Crystal  System  Theory  Nearest-neighbor Ca-C distance (charge state +1) [Å]  off-centre displacement of the Ca atom at charge +1 [Å]  Nearest-neighbor Ca-C distance (charge state 0) [Å]  off-centre displacement of the Ca atom at charge 0 [Å]  Nearest-neighbor Ca-C distance (charge state -1) [Å]  off-centre displacement of the Ca atom at charge -1 [Å]
3C-SiC  Ca at the Si position  DFT (r2SCAN)  2.26  0.01  2.23  0.17  2.23  0.16